| Compound | Theory | Remark | Result |
|---|---|---|---|
| isolated Ti adatom at the B-type step (triangular microfacet) on Pd(111) | transition-state theory on PBEsol | the same calculation in r2SCAN+rVV10 missed its lab check on barriers; the adatom is metastable, as it's lower once it enters or rearranges the surface; the program warned about an electronic state; only a scale, as the barrier is under 3 kT | rate per path of hopping on the terrace (400 °C) 3.7e+11 s⁻¹ |
| isolated Fe adatom at the B-type step (triangular microfacet) on Rh(111) | transition-state theory on PBEsol | the same calculation in r2SCAN+rVV10 missed its lab check on barriers | rate per path of hopping on the terrace (25 °C) 7.2e+08 s⁻¹; rate per path of hopping on the terrace (100 °C) 3.8e+09 s⁻¹; rate per path of hopping on the terrace (250 °C) 2.5e+10 s⁻¹; rate per path of hopping on the terrace (400 °C) 7.2e+10 s⁻¹ |
| isolated Ti adatom at the B-type step (triangular microfacet) on Au(111) | transition-state theory on r2SCAN+rVV10 | this method missed its lab check on barriers; a lower site may have been missed; the adatom is metastable, as it's lower once it enters or rearranges the surface | rate per path of hopping on the terrace (25 °C) 1.2e+10 s⁻¹; rate per path of hopping on the terrace (100 °C) 3.8e+10 s⁻¹; rate per path of hopping on the terrace (250 °C) 1.3e+11 s⁻¹ |